{"formula": "W transport along the Σ9 (221) symmetric [11̄0]-tilt grain boundary in face-centered cubic Ir", "xc": "r2SCAN", "remark": "this method missed its lab check", "migration barrier of the pair of substitutional W and a vacancy on Ir sites (along [1-10]) [eV]": 2.19, "migration barrier of the pair of substitutional W and a vacancy on Ir sites (along [11-4]) [eV]": 2.30, "migration barrier of the W interstitial or interstitialcy (along [1-10]) [eV]": 1.68, "migration barrier of the W interstitial or interstitialcy (along [11-4]) [eV]": 2.16}